Cu5Sn [C2] was studied in AM05, where its density of states N(E) averaged over approximately E$_F$ ± 0.2 eV equals 0.285 states/eV per atom.
Within r²SCAN, MgCd$_4$ZnS$_6$ [P3m1] is found to have a lowest optical-branch frequency at the BZ center (negative for an imaginary mode) of 28.08 cm⁻¹, a κ$_l$,avg (300 K) of 8.132 W/m·K, a basal-plane (⊥ c) lattice thermal conductivity at T = 300 K of 9.017 W/m·K and an orientation-averaged phonon thermal conductivity at 300 K for isotopically pure material of 8.426 W/m·K.
HfCoNiSi$_3$ [R3m] was studied in PBEsol, where its calculated band gap equals 0.00 eV.
CaAu$_2$In$_2$ [I4/mmm] was studied in HSE12, where its density of states N(E) averaged over approximately E$_F$ ± 0.2 eV equals 0.431 states/eV per atom.